DFT results

| Compound | System | Method | Remark | Result |
|---|---|---|---|---|
| bulk SiGe (F-43m) in which 3.12% of the germanium sites are occupied by thallium (impurity density 7.3×10²⁰ cm⁻³) | ordered alloy, periodically repeated neutral dopants, lattice constants fixed at the undoped r2SCAN values, no SOC | TASK on r2SCAN geometries | not checked against measurements | hole Fermi energy Ev − EF of the undoped host at equal hole density in the rigid-band approximation 0.329 eV; N(EF) of the undoped host with rigid bands at the same hole concentration 3.6e+21 per eV per cm³ |
| heavily doped Si (Fd-3m) with B substituting for 1.56% of the host atoms (7.7×10²⁰ cm⁻³) | without spin-orbit coupling, periodic arrangement of neutral dopant atoms, undoped bulk r2SCAN cell dimensions | r2SCAN meta-GGA | not checked against measurements | hole Fermi energy Ev − EF of the undoped host at equal hole density in the rigid-band approximation 0.257 eV; N(EF) of the undoped host with rigid bands at the same hole concentration 4.7e+21 per eV per cm³ |
| 2H-MoSe₂ (P63/mmc) substitutionally doped with tantalum to 5.0×10²⁰ cm⁻³ (3.12% of the molybdenum sites) | non-SOC calculation, bulk layered phase, ordered array of charge-neutral dopants, undoped lattice constants from r2SCAN+rVV10 | r2SCAN on r2SCAN+rVV10 geometries | not checked against measurements | hole Fermi energy Ev − EF of the undoped host at equal hole density in the rigid-band approximation 0.240 eV; N(EF) of the undoped host with rigid bands at the same hole concentration 3.3e+21 per eV per cm³ |
| 2H-WS₂ (P63/mmc) substitutionally doped with nitrogen to 5.7×10²⁰ cm⁻³ (1.56% of the sulfur sites) | non-SOC calculation, bulk layered phase, ordered array of charge-neutral dopants, undoped lattice constants from r2SCAN+rVV10 | LAK on r2SCAN+rVV10 geometries | not checked against measurements | EV − EF (undoped host with the same number of holes in jellium) 0.368 eV |
| 2H-WS2 (P63/mmc) with V on 2% of the W sites (3.7×10²⁰ cm⁻³) | bulk layered crystal, periodic array of neutral dopants, at the undoped r2SCAN+rVV10 lattice, no spin-orbit coupling | TASK on r2SCAN+rVV10 geometries | not checked against measurements | hole Fermi energy measured down from the top of the valence band 0.250 eV; conduction band minimum relative to the Fermi level 1.585 eV |
| diamond (Fd-3m) with 1.56% of the C atoms replaced by B (2.8×10²¹ cm⁻³) | without spin-orbit coupling, periodic arrangement of neutral dopant atoms, undoped bulk r2SCAN cell dimensions | TASK on r2SCAN geometries | not checked against measurements | hole Fermi energy Ev − EF of the undoped host at equal hole density in the rigid-band approximation 0.597 eV; N(EF) of the undoped host with rigid bands at the same hole concentration 7.3e+21 per eV per cm³ |
| heavily germanium-doped InP (F-43m, 1.2×10²¹ dopant atoms/cm³ on 6.25% of the phosphorus sites) | regular array of uncharged dopant atoms, r2SCAN+rVV10-optimized cell of the undoped host, spin-orbit effects omitted | TASK on r2SCAN geometries | not checked against measurements | hole Fermi energy Ev − EF of the undoped host at equal hole density in the rigid-band approximation 0.286 eV; N(EF) of the undoped host with rigid bands at the same hole concentration 6.8e+21 per eV per cm³ |
| Si (Fd-3m) with Ga on 0.463% of the Si sites (2.3×10²⁰ cm⁻³) | periodic array of neutral dopants, at the undoped r2SCAN lattice, no spin-orbit coupling | LAK on r2SCAN geometries | not checked against measurements | hole Fermi energy measured down from the top of the valence band 0.108 eV; conduction band minimum relative to the Fermi level 1.203 eV |
| 2H-MoS2 (P63/mmc) with V on 4.17% of the Mo sites (7.7×10²⁰ cm⁻³) | bulk layered crystal, periodic array of neutral dopants, at the undoped r2SCAN+rVV10 lattice, no spin-orbit coupling | r2SCAN on r2SCAN+rVV10 geometries | not checked against measurements | EV − EF (undoped host with the same number of holes in jellium) 0.380 eV |
| heavily aluminum-doped SiGe (F-43m, 1.5×10²¹ dopant atoms/cm³ on 6.25% of the germanium sites) | ordered alloy, periodically repeated neutral dopants, lattice constants fixed at the undoped r2SCAN values, no SOC | HSE06 on r2SCAN geometries | not checked against measurements | hole Fermi energy measured down from the top of the valence band 0.415 eV; conduction band minimum relative to the Fermi level 1.410 eV |
| P-4m2 phase of Si₃Ge with aluminum substituted for 6.25% of its germanium atoms (7.5×10²⁰ dopants per cm³) | ordered alloy, periodically repeated neutral dopants, lattice constants fixed at the undoped r2SCAN values, no SOC | HSE06 on r2SCAN geometries | not checked against measurements | hole Fermi energy Ev − EF of the undoped host at equal hole density in the rigid-band approximation 0.277 eV; N(EF) of the undoped host with rigid bands at the same hole concentration 4.4e+21 per eV per cm³ |
| 2H-MoS₂ (P63/mmc) substitutionally doped with tantalum to 3.7×10²⁰ cm⁻³ (2% of the molybdenum sites) | non-SOC calculation, bulk layered phase, ordered array of charge-neutral dopants, undoped lattice constants from r2SCAN+rVV10 | LAK on r2SCAN+rVV10 geometries | not checked against measurements | hole Fermi energy Ev − EF of the undoped host at equal hole density in the rigid-band approximation 0.243 eV; N(EF) of the undoped host with rigid bands at the same hole concentration 2.3e+21 per eV per cm³ |
| bulk InP (F-43m) in which 1.56% of the phosphorus sites are occupied by silicon (impurity density 3.1×10²⁰ cm⁻³) | regular array of uncharged dopant atoms, r2SCAN+rVV10-optimized cell of the undoped host, spin-orbit effects omitted | r2SCAN meta-GGA | not checked against measurements | hole Fermi energy Ev − EF of the undoped host at equal hole density in the rigid-band approximation 0.112 eV; N(EF) of the undoped host with rigid bands at the same hole concentration 4.2e+21 per eV per cm³ |
| heavily doped Ge (Fd-3m) with B substituting for 1.56% of the host atoms (6.8×10²⁰ cm⁻³) | periodic neutral impurities, r2SCAN lattice of the undoped host, spin-orbit coupling neglected, conduction band minimum taken at the L point | LAK on r2SCAN geometries | not checked against measurements | hole Fermi energy measured down from the top of the valence band 0.316 eV; conduction band minimum relative to the Fermi level 1.037 eV |
| bulk GaAs (F-43m) in which 1.56% of the arsenic sites are occupied by silicon (impurity density 3.4×10²⁰ cm⁻³) | without spin-orbit coupling, periodic arrangement of neutral dopant atoms, undoped bulk r2SCAN cell dimensions | LAK on r2SCAN geometries | not checked against measurements | EV − EF (undoped host with the same number of holes in jellium) 0.141 eV |
| bulk SiGe (F-43m) in which 3.12% of the silicon sites are occupied by boron (impurity density 7.3×10²⁰ cm⁻³) | ordered alloy, periodically repeated neutral dopants, lattice constants fixed at the undoped r2SCAN values, no SOC | HSE06 on r2SCAN geometries | not checked against measurements | hole Fermi energy Ev − EF of the undoped host at equal hole density in the rigid-band approximation 0.291 eV; N(EF) of the undoped host with rigid bands at the same hole concentration 4e+21 per eV per cm³ |